Computed values

DFT-r2SCAN gives InRuF6 (No. 148) a ΔHf of -2.30 eV per atom. DFT-r2SCAN gives PdPt3Zn (No. 11) a ΔHf of -0.21 eV per atom.